Calculated properties

formula & symmetry & system & measured & theory & remark & result \\
\hline
(11-20) ordered Na0.75Li0.25S surface & P-6m2 & 4.3 Å thick layer & - & HSE06@PBE & - & E_vac − E_CBM 1.78 eV \\
CdTl3InAs4Se & R3m & - & - & DFT (PBE) & - & E_mix (ref. CdIn4As4Se and CdTl4As4Se, both R3m) 4.202 meV per atom \\
MoNiP & P-62m & neutral P_Mo, vs. pure elements, 27 atoms/cell & - & PET-OMAD-S (machine-learned potential) & - & energy of formation 2.25 eV \\
(110) rutile magnesium difluoride surface & P42/mnm & 9.8 Å thick layer & - & r2SCAN+D4 & - & E_vac − E_CBM 2.36 eV \\
RbLuSe2 & R-3m & neutral V_Rb, vs. pure elements, 28 atoms/cell & - & DFT (PBE) & - & energy of formation 2.52 eV \\
(010) ordered Rb0.5K0.5CuO2 surface & Amm2 & 9.4 Å thick layer & - & DFT (PBEsol) & - & E_vac − E_CBM 3.14 eV \\
platinum (Pt) & - & (001)-oriented surface, 9.9 Å thick layer & Pt (Fm-3m): mean surface energy = 2.28 J/m² (at the melting point) & revPBE & doubtful: it includes the strain energy of another functional's geometry & surface energy σ 1.64 J/m² \\
In5Sb4Bi & Cm & - & - & DFT (PBEsol) & - & lattice constant a 8.031 Å; lattice parameter b 4.643 Å; c lattice constant 19.16 Å \\
tantalum(V) oxide (Ta2O5) & C2/m & P_O (site 1 of 3), 20% P doping & - & DFT (PBE) & doubtful: the moment doesn't fit the electron count, so bands are partly filled on this k-mesh & calculated energy gap between occupied and unoccupied states 0.000 eV \\
ordered In0.8Ga0.2P0.8As0.2 & Cm & - & - & PBE+D3(BJ) & doubtful: it includes the strain energy of another functional's geometry & ΔEf -0.21 eV/atom \\
lead monoselenide (PbSe) & - & (110) thin film, ca. 9 Å thick, outermost lead exchanged for tin & - & DFT-LDA & - & E_vac − E_CBM 4.38 eV \\
vacancy-ordered double perovskite cesium hexaiodozirconate & - & Sb_Zr, on 1 of 4 sublattice sites & - & DFT (PBEsol) & doubtful: the moment doesn't fit the electron count, so bands are partly filled on this k-mesh & net spin magnetisation per cell 0.502 μ_B; maximum site-projected spin moment 0.061 μ_B \\